Computed values

With r²SCAN+D4, we obtain for a neutral As vacancy defect (v_As) (site 4 of 5) in rhombohedral In4Ga3P2As5 in No. 160 (42-atom supercell, elemental reference states) (remark: doubtful: it includes the strain energy of another functional's geometry) a formation energy of 2.6 eV.

With HSE06, we obtain for Ta substituting for Sc (Ta_Sc) in trigonal BaSc2S3 in No. 164 (site fraction 1/8) (remark: doubtful) a substitution energy of 3.3 eV.

Calculations on neutral antisite Ag on the Cu sublattice (Ag_Cu) (14-fold site) in orthorhombic Ag2Cu3Al8 in No. 65 (26-atom supercell, elemental reference states) with rMS-RPBEl (remark: doubtful: it includes the strain energy of another functional's geometry) yield a formation energy of 0.7 eV.

Calculations on a (101)-oriented surface of tetragonal YbPb in No. 123 (5.5 Å slab) with MS-PBEl (remark: doubtful) yield a density of states within about 0.2 eV of the Fermi level of 0.474 states/eV per atom.

Calculations on a (110)-oriented surface of tetragonal CrMn2Al in No. 123 (6.0 Å slab) with PBEsol (remark: doubtful) yield a mean distance to the nearest neighbour of 2.408 Å, a distance between the film's outermost nuclei of 4.622 Å and a shortest distance between two atoms of 2.349 Å.

Calculations on a (11-20)-oriented surface of rhombohedral Fe3Co2Ni2 in No. 160 (4.9 Å slab) with r2SCAN yield a surface energy of 2.3 J/m².

With PBEsol, we obtain for HfTa2WSi2 in Fmm2 a density of states within about 0.4 eV of the Fermi level of 0.611 states/eV per atom, a shear modulus (Hill average) of 113.2 GPa, a Young's modulus (Hill average) of 289.4 GPa, a Poisson's ratio (Hill average) of 0.279, a longitudinal speed of sound in a polycrystal of 5.211 km/s and a transverse speed of sound in a polycrystal of 2.887 km/s.

With r2SCAN, we obtain for a (100)-oriented surface of tetragonal Ag2AuVS4 in No. 121 (5.5 Å slab) a surface energy of 0.2 J/m².

Calculations on a (10-10)-oriented surface of trigonal Cs2CaCdI6 in No. 164 (21.4 Å slab) with PBEsol yield a computed smallest direct gap of 2.380 eV.

Calculations on a neutral Al vacancy defect (v_Al) (site 3 of 4) in monoclinic In2Al2N3As in No. 6 (cell size N_atoms = 32) with PBEsol (remark: doubtful) yield a density of states within about 0.4 eV of the Fermi level of 0.166 states/eV per atom.

With HSE06, we obtain for a (110)-oriented surface of tetragonal TiAu3Zn2 in No. 123 (8.6 Å slab) a magnetic moment of 0.2 μB per atom.

With HSEsol, we obtain for a (110)-oriented surface of cubic YAl in No. 221 (5.0 Å slab) a computed band gap of 0.0 eV.

Calculations on monoclinic Ag4Al7 in No. 12 with PET-OMAD-S (machine-learned potential) yield a formation energy of 0.0 eV per atom.

Calculations on monoclinic PdSnSe3 in No. 11 with HSE06+D3(BJ) (remark: doubtful: it includes the strain energy of another functional's geometry) yield a formation energy of -0.4 eV per atom.

With HSEsol+SOC, we obtain for a (101)-oriented film of Ca4PtAu (parent-cubic {111} orientation, thickness of about 12 Å, with replacement of the outermost calcium by magnesium) a work function of 3.8 eV.

Calculations on Ba2Pd6CuP in R-3m with PBEsol yield a volume of 20 Å³ per atom.

With optPBE-vdW, we obtain for a (001)-oriented surface of cubic V4SbSe8 in No. 216 (15.3 Å slab) a density of states within about 0.2 eV of the Fermi level of 0.542 states/eV per atom, a spin polarisation near the Fermi level of 77.87 % and a largest spin moment on one atom of 1.903 μB.

Calculations on a neutral vanadium vacancy defect (Va_V) (site 2 of 4) in monoclinic Hf3NbV8 in No. 8 (cell size N_atoms = 36) with r²SCAN+rVV10+SOC yield a density of states within about 0.4 eV of the Fermi level of 1.425 states/eV per atom.

With r2SCAN, we obtain for Ba substituting for K in KPbF2Br in C2/c (1 in 6) a computed widest gap near the Fermi level of 3.858 eV and a computed gap between filled and empty levels of 0.000 eV.

With SCAN+rVV10, we obtain for Y substituting for Mg (Y_Mg) in ilmenite-type MgTiO3 (site fraction 1/8) a net spin moment of the cell of 1 μB and a largest spin moment on one atom of 0.471 μB.

With HSE06, we obtain for In substituting for Ca (In_Ca) (site 1 of 2) in rhombohedral Ca2ZnTeO6 in No. 146 (site fraction 1/6) (remark: doubtful: it includes the strain energy of another functional's geometry) a substitution energy of 5.0 eV.

Calculations on the (10-10) surface of Sc2BiSe in R-3m (5.7 Å film) with r2SCAN yield a surface energy of 1.0 J/m².

With N12, we obtain for a (110)-oriented surface of monoclinic TiNb4 in No. 12 (13.0 Å slab) a work function of 3.7 eV.

Calculations on Ni substituting for Li in a sheet of LiH2N (25% Ni) with MS2 yield a net spin moment of the cell of 1 μB and a largest spin moment on one atom of 1.001 μB.